Calculated properties

At the HSE06 level, UCuSn [P63/mmc] shows a net magnetic moment of 0.9 μB/atom.
According to PBEsol, RbBrF [I4/mmm] has an elastic Debye temperature of 166.4 K.
At the r2SCAN level, Cd₂Sn₂Se₃Te [P4mm] shows a volume of 27 Å³/atom.
According to rev-vdW-DF2, Bi₂Ge₃O₉ [P6₃/m] (-2.4% (112̄0) biaxial strain) has a mean electron effective mass of 1.17 m_e.
According to v2-sregTM, Fe4PtNi3 [C2/m] has a net magnetic moment of 1.6 μB/atom.
According to PBEsol, ScIn₃S₆ [R3̄] has a formation energy of -0.9 eV/atom.
At the r2SCAN level, Mg2Zn2SSe3 [P-421m] shows an onset of strong absorption (10 per μm) of 3.818 eV, a reflectance at 589 nm of 17.42 %, a refractive index at 589 nm of 2.433, an extinction coefficient at 589 nm of 0.000, a refractive index at 193 nm of 2.279 and an extinction coefficient at 193 nm of 1.873.
According to PET-MAD-S 1.6 (machine-learned potential), In₂GaP₃ [Immm] has a volume of 19 Å³/atom.